DFT results

According to RPBE at r²SCAN's lattice, the B–Mg complex (B_Ga–Mg_Ga) in GaAs (gallium monoarsenide) (q = -1, point group Cs) has a mean distance from B to 4 As neighbours (for the defect's B, 64-site cell, one k-point) of 2.152 Å and a mean distance from Mg to 4 As neighbours (for the defect's Mg, 64-site cell, one k-point) of 2.533 Å.